Computed values

crystal  symmetry  case  method  remark  result
CaSb₂F₁₂  P-1  free-standing 2D crystal, 1 layer  HSE06+D3  -  calculated minimum direct band gap 7.611 eV
Co₃Ge₄  C2/m  -  DFT-r2SCAN  -  V/N 13.8 Å³ per atom
IrAl₃  P6₃/mmc  In atom occupying an Ir lattice site (In_Ir), 12.5% In  DFT-HSE06  -  mean density of states in a window of roughly ±0.4 eV centred on E_F 0.161 states/eV per atom
GdCuGa3  I4mm  (100) surface, 8.2 Å film  DFT-PBEsol  -  mean density of states in a window of roughly ±0.2 eV centred on E_F 0.599 states/eV per atom; DOS spin polarization near E_F -22.56 %; highest spin moment of any atom 7.011 Bohr magnetons
barium orthotitanate (Ba₂TiO₄)  P2₁/c  In atom occupying a Ti lattice site (In_Ti), 1 in 4  DFT-PBEsol  -  net μ_spin per cell 0.999 Bohr magnetons; highest spin moment of any atom 0.437 Bohr magnetons
Fe₂Si₃  P-3m1  neutral missing Si atom (v_Si) (6-fold site), 30-atom cell  mBEEF  doubtful  net μ_spin per cell 6.145 Bohr magnetons
Sc₂₅Cd₂N₂₇  I4/mmm  middle pair  BEEF-vdW  -  mean density of states in a window of roughly ±0.4 eV centred on E_F 0.185 states/eV per atom
BaZnGa(0 1 0)  Pnma  9.7 Å film  r²SCAN+D4+SOC  -  E_vac − E_F 2.38 eV
SrRhGa  P4/nmm  -  PET-MAD-S 1.6 (machine-learned potential)  without LO-TO splitting  ω_max(Γ) 228 cm^-1
Pt₃Pd₃GeSi₂  P3  neutral missing Pd atom (v_Pd), 27-atom cell  HISS  -  mean density of states in a window of roughly ±0.4 eV centred on E_F 0.153 states/eV per atom
Hf₄PtS₁₀  C2/m  -  r²SCAN+rVV10  -  directionally averaged hole effective mass (harmonic mean) 0.888 m0
CsAcTe2  R-3m  Sb substituting for Te, 7.14% Sb  HISS  -  net μ_spin per cell 1 Bohr magnetons; highest spin moment of any atom 0.574 Bohr magnetons
SrRh2Ga2  P4/nmm  (100) surface, 6.5 Å film  DFT-PBEsol  -  E_surf 1.29 J/m^2
α-ruthenium(III) iodide  R-3  free-standing 2D crystal, 3 layers  r²SCAN+rVV10+SOC  -  mean density of states in a window of roughly ±0.2 eV centred on E_F 1.002 states/eV per atom
Ti₄CoZn₃  P4/mmm  neutral Co-on-Zn antisite (Co_Zn) (next to 8 Ti and 6 Zn), 32-atom cell, from the pure elements  r²SCAN+rVV10  doubtful: the cells may be in different spin or electronic states, so their differences needn't come from the stated change  defect formation energy -1.47 eV
Y₂PtSi₃  P6/mmm  -  DFT-HSE06  -  mean density of states in a window of roughly ±0.4 eV centred on E_F 0.274 states/eV per atom
GaAl₄P₂Sb₃  Cm  -  OFR2  -  m_e* 0.33 m0
SrGaTaO₅(1 1 0)  C2/c  10.4 Å film  DFT-PBEsol  -  calculated bandgap energy 3.58 eV
NbSn₂S₄Se₂  C2/m  free-standing 2D crystal, 3 layers  optB88-vdW  -  mean density of states in a window of roughly ±0.2 eV centred on E_F 0.236 states/eV per atom
In3AlN2As2  Pm  neutral As-on-In antisite (site 2 of 6), 32-atom cell  DFT-PBEsol  -  mean density of states in a window of roughly ±0.4 eV centred on E_F 0.119 states/eV per atom
hexagonal hafnium diboride  -  Mo atom occupying a Hf lattice site (Mo_Hf), 1 in 8  DFT (LDA)  -  mean density of states in a window of roughly ±0.4 eV centred on E_F 0.169 states/eV per atom
barium hexafluorotitanate (BaTiF₆)  R-3m  -  vdW-DF-cx  -  calculated bandgap energy 4.65 eV
Ti₃AgAl₄  P2/m  -  DFT (LDA)  -  mean density of states in a window of roughly ±0.4 eV centred on E_F 0.741 states/eV per atom
BaSr₃Cu₂Si₄O₁₄  Cm  -  DFT-HSE06  -  D_calc 4.188 g/cm3; average distance from each atom to its closest neighbor 1.805 angstrom; lattice parameter a 11.64 angstrom; b 11.48 angstrom; unit-cell parameter c 5.125 angstrom; conventional unit cell angle β 90.61 °